Computed values

MACE-MPA-0 (machine-learned potential) run on hexagonal K₂Zn₃N₂Te (P6/mmm, No. 191) finished: lowest q = 0 optical phonon frequency ν_opt (minus sign if imaginary) = -49.33 cm⁻¹
PBE run on rutile magnesium difluoride, +1.6% axial strain in the [110] direction finished: lowest q = 0 optical phonon frequency ν_opt (minus sign if imaginary) = 95.23 cm⁻¹, mean high-frequency relative permittivity = 1.968, long-wavelength index of refraction (isotropic average) = 1.403; vs measured: unstrained MgF2 (P42/mnm): refractive index 1.38 (at 500 nm); unstrained MgF2 (rutile, P42/mnm): electronic permittivity 1.9
PBE run on orthorhombic Ga₃PAs₂ (Imm2, No. 44), -0.75% axial strain in the [001] direction finished: lowest q = 0 optical phonon frequency ν_opt (minus sign if imaginary) = 77.06 cm⁻¹
MACE-MPA-0 (machine-learned potential) run on In2AlAs2Sb (P3m1), -2.4% biaxial strain in the (0001) plane finished: lowest q = 0 optical phonon frequency ν_opt (minus sign if imaginary) = 29.07 cm⁻¹
PET-MAD-S 1.6+D3(BJ) (machine-learned potential) run on In3GaSe2S2 (P3m1) finished: lowest q = 0 optical phonon frequency ν_opt (minus sign if imaginary) = 20.48 cm⁻¹
PET-MAD-S 1.6 (machine-learned potential) run on trigonal Nb₄CN₃ (P3m1, No. 156) finished: lowest q = 0 optical phonon frequency ν_opt (minus sign if imaginary) = 62.04 cm⁻¹
PBEsol run on monoclinic indium gallium aluminum nitride (InGaAl₂N₄) (Pm, No. 6), +0.75% axial strain in the [100] direction finished: lowest q = 0 optical phonon frequency ν_opt (minus sign if imaginary) = 115.3 cm⁻¹, mean high-frequency relative permittivity = 5.670, long-wavelength index of refraction (isotropic average) = 2.381
PBEsol run on La2ZnSiO6 (P4/mmm) finished: lowest q = 0 optical phonon frequency ν_opt (minus sign if imaginary) = -122.9 cm⁻¹